| crystal | functional | remark | formation energy of the pass-through transition state, referenced to bulk Re [eV] | E_TS for penetration vs. adatom on the pristine sheet [eV] |
|---|---|---|---|---|
| one Re atom on free-standing graphene with a divacancy whose 4 rim atoms each carry one H | r²SCAN+rVV10 | this method missed its lab check; the highest hop lies on one face, not in the crossing | 7.41 | -0.38 |